DFT results

r2SCAN+rVV10 gives Sr₂GeSe₄ (P2₁) a Bader partial charge averaged over Sr sites of 1.54 e, a Bader partial charge averaged over Ge sites of 1.02 e and a Bader partial charge averaged over Se sites of -1.02 e. HSE06 gives Eu₄NiTi₃O₁₂ (P1̄) a calculated band gap of 0.14 eV.